Simulation summary

Formula, System, Theory, Remark, Band position (harmonic approximation) [1/cm]
(101) surface of α-cristobalite SiO₂ with 4.9 Q³ silanols/nm², "band of the torsion of OH bonded to Si (one mode per cell) at the reacting site before the step O-HfCl3* + tBuOH → O-HfCl2(OtBu)* + HCl (earlier: HfCl4 binds at O-H and loses Cl as HCl), 1.6 nm² cell", rev-vdW-DF2, such values missed their lab check in r2SCAN+rVV10, 501